## gallium(III) arsenide (GaAs), Ir_i center, charge +2, spin 1/2, about Cs symmetry, nucleus: As with 4 Ga at 2.45 to 2.46 Å, 6.19 Å from the atom with the most spin, mean of 2 alike
PBEsol on HSE06 geometries results
remark: the isotropic part lacks core polarization; in a test radical the isotropic part was over 25% off the all-electron value
isotropic ⁷⁵As hyperfine coupling a: 42.0 MHz
axial ⁷⁵As hyperfine coupling b (A∥ = a + 2b): 6.64 MHz